First-principles data

Crystal	Space group	System	Functional	Remark	Result
gaseous La(OH)2	-	name: dihydroxolanthanum	binary-encounter-Bethe (BEB) theory on G0W0 levels//ωB97X-D3(BJ)	not checked against measurements	peak value of the total electron ionisation cross-section Q_ion 11.2 Å²; electron kinetic energy at the ionisation cross-section peak (E_peak) 67 eV
surface reaction HCOOH* → CHOH* + O* over Ru(10-15) at a chd coverage of 1.2 per nm²	-	1.69 nm² cell, chd: 1,3-cyclohexadiene	rev-vdW-DF2	-	transition-state O–C bond length for the bond being broken 1.90 angstrom; absolute value of the transition-state imaginary frequency, frozen slab 300 cm⁻¹; Bader charge on the adsorbate in the transition state (net) -0.70 e; zero-point energy contribution to the forward activation barrier -0.04 eV
gas-phase ligand exchange SiBr4 + Al(N(CH3)2)3 → SiBr3N(CH3)2 + Al(N(CH3)2)2Br	-	-	PW6B95-D3(BJ)//ωB97X-D3(BJ)	not checked against measurements	ΔH_rxn at 298 K -75.8 kJ/mol
hydrogen interstitial defect in a-In-Hf-O, In/Hf = 5/1	-	in charge state +1, bonded as H–O(In)2 with O–In distances 2.10, 2.27 Å, next O 2.14 Å from H	r2SCAN meta-GGA	a learned potential made the glass; this method's wavenumbers just missed their lab check	O-H stretching mode frequency (harmonic) 3616 cm⁻¹; interatomic distance of the O–H bond 0.971 angstrom; H Bader charge 0.56 e
amorphous phase of In-Ga-Zn-O with 2:1:1 cation stoichiometry	-	O atom (bonded to 1 In, 1 Ga and 1 Zn; to 1 In, 2 Ga and 1 Zn without the defect; 2.32 Å from the defect) at an O vacancy with one H 2.2 Å away (charge -1; as H on metal; the missing O was bonded to 1 In and 2 Ga; the metals nearest to the vacant site are Ga at 1.0 Å, Ga at 1.8 Å, In at 2.7 Å, In at 3.0 Å and Zn at 3.4 Å)	HSE06 on r2SCAN geometries	such values missed their lab check; a learned potential made the glass; metals trap two of the electrons, and in HSE06 such forms are almost never as stable as charge +1	C_Q (e²qQ/h) of ¹⁷O 3.49 MHz
amorphous Ga-Zn oxide (Ga:Zn = 2:1)	-	Ga atom (neighbours O at 1.83, 1.85 and 1.95 Å; H at 1.52 Å; nearest metal Ga at 2.72 Å; 1.52 Å from the defect) at an O vacancy holding one H (charge -1; as H on metal; the missing O was bonded to 3 Ga; nearest metals Ga at 1.6 Å, Ga at 1.7 Å, Ga at 2.2 Å, Zn at 3.3 Å and Ga at 3.5 Å)	LAK ΔSCF on r2SCAN geometries	not checked against measurements; a learned potential made the glass; metals trap two of the electrons; without the cell's charged background, about 0.2 eV higher per unit of positive charge	Ga 2p core-level shift (CLS) from the mean Ga binding energy in the pristine film -0.52 eV
Cl-substituted cubic SrTiO₃ (Pm-3m) ([Cl] = 2.1×10²¹ cm⁻³, 4.17% of O sites)	-	periodic dopants in the neutral charge state, lattice vectors of the r2SCAN-relaxed undoped host	r2SCAN meta-GGA	not checked against measurements; forms that distort the whole host were lower	average relative lattice constant change expected on relaxing the supercell 1.105 %; linear lattice strain per unit dopant concentration 5.27 Å3; calculated bandgap shift caused solely by the dopants' lattice strain -0.074 eV
rhombohedral LAO	#167	hydrogen–magnesium complex (Hᵢ–Mg(Al)), charge state -2	r2SCAN meta-GGA	-	average Bader charge of 2 O atoms 3.2 Å from the defect center -1.55 e; average Bader charge of 2 La atoms 3.5 Å from the defect center 2.12 e; atoms-in-molecules (AIM) charge of one oxygen atom 3.5 Å from the defect's center -1.56 e; atoms-in-molecules (AIM) charge of one aluminum atom 4.2 Å from the defect's center 2.51 e
Si(111), with one H on each top Si atom	-	etch step (*Si)3SiH + OH(g) → (*Si)3Si• + H2O(g) (OH• taking H), 1.15 nm² cell	RPBE//r2SCAN+rVV10	r2SCAN+rVV10 missed its lab check on barriers; a lower path may exist; no saddle was found; semilocal DFT tends to lower or remove radicals' barriers	overall activation energy (maximum energy rise from any state to any later state, desorption included) 0.00 eV
P-3m1 HfS₂ doped with 1.7×10^21 cm^-3 V on Hf sites (11.1% substitution)	-	bulk, neutral dopants in a periodic supercell, pristine r2SCAN+rVV10 lattice constants, -3m site symmetry	r2SCAN+rVV10	not checked against measurements	mean V nearest-neighbour bond length 2.440 angstrom; displacement of the V atom from its ideal lattice site 0.00 angstrom; M_tot per dopant 1 Bohr magnetons; average distance from the original host atom to its nearest neighbors before substitution 2.539 angstrom
amorphous gallium zinc oxide with an atomic Ga:Zn ratio of 1:1	-	H atom (of a hydroxyl; nearest O at 1.013 and 1.57 Å; its O has Ga at 1.83 Å (which has 4 O), Ga at 1.92 Å (5 O)) at interstitial H (charge +1; as a hydroxyl; nearest metals Zn at 2.5 Å, Ga at 2.5 Å, Ga at 2.5 Å, Ga at 2.6 Å and Zn at 2.8 Å)	r2SCAN meta-GGA	such values missed their lab check, which had only other elements; a learned potential made the glass; includes a lasting rearrangement of the glass	quadrupolar coupling C_Q(²H) 0.162 MHz; electric field gradient asymmetry parameter 0.16
breaking of the Si-N bond by OH⁻(aq) in SiN_x modeled as the cluster Si(NH₂)₃-NH₂	-	without additional explicit water molecules, etchant 1 mol L⁻¹, associative route	DLPNO-CCSD(T)/CBS//B3LYP-D4 plus ωB97M-V/SMD solvation	this method missed its lab check; with so few waters the separated reactants lie too high, so the etchant seems too reactive	complexation free energy at 25 °C (reactant complex minus separated reactants) 16.0 kJ/mol; first transition-state free energy referenced to the reactants at infinite separation (silicon–oxygen bond formation, 25 °C) 55.2 kJ/mol; ΔG(INT) vs. separated reactants (adduct, 25 °C) 22.1 kJ/mol; free energy of the second transition state (Si–N bond breaking and hydrogen transfer) with respect to the isolated reactants at 25 °C 76.5 kJ/mol; product-complex free energy at 25 °C, referenced to the free reactants -48.5 kJ/mol
the Nb vacancy on Nb/Si-terminated C40 NbSi2(11-20)	-	ideal cut, lowest-energy termination	r2SCAN meta-GGA	not checked against measurements; this ideal face wouldn't be stable in equilibrium	effective formation energy at 300 °C relative to the stoichiometric bulk crystal 0.32 eV
reaction Sc(N(CH3)2)3* → Sc(N(CH3)2)2* + N(CH3)2* on Al/Sc-terminated Al3Sc(111) precovered with 3.4 N(CH3)2 per nm²	-	2.03 nm² of surface per periodic cell	harmonic transition-state theory on optB88-vdW//rev-vdW-DF2	the same calculation in rev-vdW-DF2 missed its lab check on clean surfaces' barriers; the layer rearranges into a higher form than its reference, and a lower one may exist; may be too fast, as any rise to the separated fragments isn't counted	log10(reaction probability per collision from the gas) at 300 °C, site blocking by the layer ignored -4.6
wurtzite aluminum nitride	-	platinum on the aluminum site (PtAl), charge 0, spin 3/2, about C3v symmetry, nucleus: N with 4 Al at 1.88 to 1.90 Å, 4.8 Å from the atom with the most spin, mean of 9 alike	PBEsol on HSE06 geometries	-	isotropic hyperfine parameter A_iso of ¹⁴N 0.77 MHz; dipolar hyperfine coupling T of ¹⁴N (A∥ = A_iso + 2T) 0.31 MHz; e²Qq/h (¹⁴N) -0.12 MHz; N↑ − N↓ in the atom's Voronoi cell 0.015 electrons
reaction Al(CH2CHCH2)(N(CH3)2)2* → Al(CH2CHCH2)(N(CH3)2)* + N(CH3)2* on Al-terminated Ni2Al3(10-11)	-	-	RPBE//rev-vdW-DF2	this method puts whole depositions too far uphill	reaction energy E_rxn, non-interacting separate adsorbates -0.97 eV
amorphous phase of In-Ga-Zn-O with 10:1:1 cation stoichiometry	-	O atom (bonded to 3 In and 1 Ga at 1.91 to 2.30 Å), pristine structure from quench run 6	r2SCAN meta-GGA	such values missed their lab check; a learned potential made the glass	C_Q (e²qQ/h) of ¹⁷O 3.35 MHz; electric field gradient asymmetry parameter 0.83
polar o-HfO₂ (011) (bulk Pmn2_1, free-standing slab, 5 cation layers)	-	hkl with respect to a = 3.4 Å, b = 5.1 Å, c = 3.8 Å, both surfaces with 1 adsorbed HF per 43 Å² supercell, surfaces named by the as-cut polarization direction	r2SCAN+rVV10	not checked against measurements; the film left that phase as it relaxed, and what it became depends on the search; sensitive to the arrangement of H; the k-mesh can miss a band edge	ionisation energy of the positively polarised face 7.50 eV; ionization potential of the negatively polarized surface 7.63 eV; Eea (positively polarised face) 2.78 eV; electron affinity χ of the negatively poled surface 2.91 eV; calculated electronic band gap (counting any surface states) 4.7 eV
gaseous HfCp(NMe2)	-	name: (cyclopentadienyl)(dimethylamido)hafnium	binary-encounter-Bethe (BEB) theory on G0W0 levels//ωB97X-D3(BJ)	not checked against measurements; spin-contaminated	peak value of the total electron ionisation cross-section Q_ion 27.6 Å²; electron kinetic energy at the ionisation cross-section peak (E_peak) 66 eV
MoN	Pnma	Ca migration by the vacancy mechanism, on Mo's site, paired with a vacancy of Mo, axes b < c < a	optB86b-vdW on r2SCAN geometries	not checked against measurements; the perfect host can distort, which makes this less sure; a structure wasn't relaxed in its final electronic state; activation energies built on it missed their lab check	migration barrier Em (∥ [010]) 3.21 eV; upper-bound migration barrier for diffusion in the (100) plane 3.43 eV; upper limit on the migration energy for diffusion in all three dimensions 3.66 eV; maximum saddle-point energy of the dopant-moving jumps, with the lowest dopant–vacancy pair as zero 0.73 eV
F-covered Ge(001)-2×1	-	reaction H(g) + F* → HF(g) (abstraction by a radical) at a surface Ge atom, cell cross-section 2.56 nm² parallel to the surface	rev-vdW-DF2//r2SCAN+rVV10	not checked against measurements	energy change on going from the separated reactants to the separated products -1.55 eV
NH₂- and NH-covered beta-phase Si₃N₄(0001) (6.0 and 6.0 per nm², respectively)	-	N atom (in Cl2H3N2Si; bonded to H, N and Si) of the adsorbed product of the step N-SiCl3* + N2H4 → N-SiCl2(NHNH2)* + HCl (earlier: SiCl4 binds at N-H and loses Cl as HCl), surface concentration Γ = 0.67 nm⁻²	PBEsol ΔSCF on r2SCAN+rVV10 geometries	its lab check passed, but had no case like this; the product may have lower forms	binding energy Eb of the nitrogen 1s level with respect to the vacuum level of the surface without adsorbates (calibrated to one measured line) 404.03 eV; XPS chemical shift of N 1s from the substrate component 3.48 eV
parallel bilayer of CdI2-type ZnBr2 on GaSe with its upper layer shifted 5/6 of the cell's long diagonal from AbbA AbC stacking	-	planes lettered upward from the bottom, anions in caps, common lattice by strain, AbbA BcA registry at 1/3	r2SCAN+rVV10	not checked against measurements	energy measured from the AbbA BcA stacking sequence 36.79 meV per unit cell; van der Waals gap (distance between facing atomic planes) 3.651 angstrom; electrostatic potential offset between vacuum plateaus (top minus bottom) 48.4 mV
SiO₂(101) (α-cristobalite, 4.9 single silanols/nm²)	-	reaction O-SnCl3* + H2O → O-SnCl2(OH)* + HCl (co-reactant's ligand exchange; following O-H* + SnCl4 → O-SnCl3* + HCl; the grafted Sn is bonded to one O of the surface), calculated in a cell of 1.63 square nanometers	r2SCAN+rVV10	-	newly formed Sn–O bond distance in the final state 1.95 angstrom; newly formed H–O bond distance in the final state 0.98 angstrom